[r²SCANh] CrO4Ti in I41md, #109: ΔHf = -2.69 eV per atom
[r²SCAN] Ge3Pd2Pr3 in Cmcm, #63: ΔHf = -0.98 eV per atom
[r²SCAN] Ba3O7V2 in I4/mmm, #139: ΔHf = -2.96 eV per atom
[r²SCAN] Fe6Ge6Zr in P6/mmm, #191: ΔHf = -0.21 eV per atom